DFT results

crystal, space group, system, functional, remark, result
Ba2AuSi, R3m, "(11-20) surface, thickness t = 8.9 Å", BEEF-vdW, -, work function 2.7 eV
SnPtS2Se2, Cm, -, rVV10, -, lowest optical phonon at the zone centre (negative if imaginary) 80.83 cm⁻¹
IrPd3, I4/mmm, "(100) surface, 3.9 Å film", PBEsol, -, surface energy 2.1 J/m2
W5Ta3Mo, Imm2, -, EAM (force field), -, shear modulus (Hill average) 115.9 GPa; Young's modulus (Hill average) 302.3 GPa; highest zone-centre vibration of the computed cell 216.7 cm⁻¹; energy of mixing from W5Mo4 and W5Ta4 in the I4/mmm structure -13.47 meV/atom; Poisson's ratio (Hill average) 0.305; longitudinal speed of sound in a polycrystal 4.856 km/s
RhSbO4, P21/c, "point defect Ti_Sb, dopant: Ti, 25%", r2SCAN, -, largest spin moment on one atom 0.194 μB
Fe3Co2Pt3Ni4, Pm, "neutral point defect V_Pt (next to 3 Co, 4 Fe, 1 Ni and 4 Pt), 24-atom simulation cell, with respect to the elemental phases", r2SCAN, doubtful: it includes the strain energy of another functional's geometry, formation energy 1.6 eV
Ba4SnGe3O12, P1, -, r2SCAN, -, hole mass (harmonic mean over directions) 3.028 m_e; energy of mixing from BaGeO3 and BaSnO3 in the P212121 structure 15.63 meV/atom
ordered BaMg1.5Zn0.5, R-3m, -, OFR2, -, density of states within about 0.4 eV of the Fermi level 0.918 states/eV per atom
MgSc2Zn, Fm-3m, "(110) surface, 7.3 Å film", r2SCAN, -, work function 4.0 eV
Fe3B4, Immm, "(010) surface, 7.4 Å film", GAM, doubtful: it includes the strain energy of another functional's geometry, surface energy 3.4 J/m2
BaPt2Al2, P4/nmm, -, MS1, doubtful: it includes the strain energy of another functional's geometry, formation energy -0.9 eV/atom
LaPt4Ga6, P-6m2, "point defect Au_Pt (8-fold site), substituted fraction x = 1/12", PBEsol, -, substitution energy 0.8 eV